## cubic InP (F-43m), pair made of carbon replacing phosphorus and a phosphorus-on-indium antisite defect, charge 0, spin 1/2, about Cs symmetry, nucleus: In with 4 P at 2.56 to 2.57 Å, 6.57 Å from the atom with the most spin
PBEsol on HSE06 geometries results
remark: the isotropic part lacks core polarization
Fermi contact hyperfine parameter a of ¹¹⁵In: 107 MHz
axial component of the ¹¹⁵In hyperfine tensor, (A∥ − a<sub>iso</sub>)/2: 2.84 MHz